Calculations on Sr3GeN3 (R-3) with r²SCAN yield a density of states effective mass for electrons of 1.0 mₑ, an effective density of states in the conduction band at 300 K of 2.6e+19 cm^-3, a gap to the next-higher conduction band of 1.99 eV, a hole effective mass mh* of 1.1 mₑ, a hole density-of-states effective mass of 2.3 mₑ and an effective density of states for holes at T = 300 K of 8.9e+19 cm^-3.

Calculations on orthorhombic Sc6MnPd5 (Immm) with r²SCAN yield a maximum spin moment within an atomic sphere of 4.07 μB.

With r2SCAN shifted to the HSE06 gap, we obtain for trigonal K2LiCrH6 (P-3m1) an absorption threshold for vertical transitions at α = 1 μm⁻¹ of 5.07 eV, a calculated absorption onset relative to the band gap of 0.31 eV, an absorption threshold for vertical transitions at α = 10 μm⁻¹ of 5.70 eV, an α_direct at λ = 589 nm of 0.00 per μm and an ideal solar conversion efficiency of a 0.5 micron thick PV cell without phonon-assisted absorption of 0.0 %.

With r2SCAN+rVV10, we obtain for orthorhombic BaPtBi (Imma) an average interband ε₂ between 800 and 2500 nm of 14.